First-principles data

formula & system & functional & remark & result \\
\hline
amorphous InGaZnO4 of low density (5.24 g/cm³) & O atom (neighbours Ga at 1.84 Å (which has 3 O), Zn at 1.97 Å (4 O), In at 2.07 Å (5 O); 2.83 Å from the defect) at an O vacancy (charge +1; the missing O was bonded to 1 In, 1 Ga and 1 Zn; nearest metals Ga at 1.6 Å, Zn at 2.4 Å, In at 3.3 Å, Zn at 3.3 Å and Zn at 3.4 Å) & DFT (r2SCAN) & a learned potential made the glass; this form is never the stable one in HSE06 & local s spin magnetization inside the PAW sphere 0.006 electrons; p-orbital spin population in the atom's PAW sphere 0.062 electrons \\
a-SiO2 with a surface OH coverage of 4.1 per nm² & reaction O-H* + HfI4 → O-HfI3* + HI, supercell area of 1.45 nm² & optB88-vdW//r2SCAN+rVV10 & not checked against measurements; one patch of a glass that a learned potential made; the slab has a lower form & ΔEr for forming the adsorbed products from the non-interacting reactants -1.01 eV; ΔEr for non-interacting reactants going to non-interacting products -0.64 eV; gaseous product desorption energy 0.37 eV \\